r2SCAN+rVV10 predicts that Cs$_2$TlAg$_3$Cl$_6$ (P4/mmm, tetragonal) has a theoretical minimum direct band gap with spin-orbit coupling of 2.31 eV. r2SCAN+rVV10 predicts that AgGa(IO$_3$)$_4$ (P$\bar{1}$, triclinic) has a theoretical minimum direct band gap with spin-orbit coupling of 3.01 eV. r2SCAN+rVV10 predicts that TlRe$_3$Br$_{10}$ (C2/m, monoclinic) has a theoretical minimum direct band gap with spin-orbit coupling of 0.84 eV. r2SCAN gives Hf$_3$O$_3$N$_2$ (Cmc2$_1$, orthorhombic) a theoretical minimum direct band gap with spin-orbit coupling of 3.76 eV. r2SCAN+rVV10 gives CsBa$_2$PaS$_5$ (Immm, orthorhombic) a theoretical minimum direct band gap with spin-orbit coupling of 1.71 eV. r2SCAN predicts that Tl$_3$In(AsO$_4$)$_2$ (C2/m, monoclinic) has a theoretical minimum direct band gap with spin-orbit coupling of 2.96 eV. r2SCAN+rVV10 predicts that CsSbBr$_4$ (P2$_1$/c, monoclinic) has a theoretical minimum direct band gap with spin-orbit coupling of 1.94 eV. r2SCAN gives BaInTaO$_5$ (C2/c, monoclinic) a theoretical minimum direct band gap with spin-orbit coupling of 3.23 eV.